Within r²SCAN-D4//ωB97X-D3(BJ), the gas-phase dissociative electron attachment e⁻ + VO(OiPr) → V(OiPr)⁻ + O (remark: not checked against measurements) is found to have a 0 K thermochemical threshold energy of 5.96 eV.

the gas-phase dissociative electron attachment e⁻ + MoCl2(PMe3) → MoCl2⁻ + PMe3 was studied in r²SCAN-D4//ωB97X-D3(BJ) (remark: not checked against measurements), where its 0 K thermochemical threshold energy equals -0.54 eV.

fragmentation of a free BiI molecule into the Bi⁻ anion and atomic iodine upon electron capture was studied in ωB97M-V//ωB97X-D3(BJ) (remark: not checked against measurements), where its 0 K thermochemical threshold energy equals 0.92 eV.

Within PBE0-D3(BJ)//ωB97X-D3(BJ), the gas-phase DEA reaction e⁻ + VCl → V + Cl⁻ (remark: not checked against measurements; a ground state's spin is unsure) is found to have a 0 K thermochemical threshold energy of 1.16 eV.

Within CCSD(T)//ωB97X-D3(BJ), the gas-phase dissociative electron attachment e⁻ + MoH2Cl → MoHCl⁻ + H (remark: not checked against measurements) is found to have a 0 K thermochemical threshold energy of 0.58 eV.

Within CCSD(T)//ωB97X-D3(BJ), dissociative electron attachment to gas-phase MoOCl(NH2) forming NH2⁻ and MoOCl (remark: not checked against measurements; some of this molecule's thresholds have a large triples correction; a ground state's spin is unsure) is found to have a 0 K thermochemical threshold energy of 2.96 eV.

Within ωB97M-V//ωB97X-D3(BJ), the gas-phase ion-pair formation e⁻ + C2F5CH=CH2 → C2F5⁻ + C2H3⁺ + e⁻ (parent molecule: 3,3,4,4,4-pentafluoro-1-butene) (remark: not checked against measurements) is found to have a 0 K thermochemical threshold energy of 11.09 eV.

the gas-phase dissociative ionization e⁻ + TiCl(NMe2) → TiCl⁺ + NMe2 + 2 e⁻ was studied in r²SCAN-D4//ωB97X-D3(BJ) (remark: not checked against measurements), where its 0 K thermochemical threshold energy equals 10.68 eV.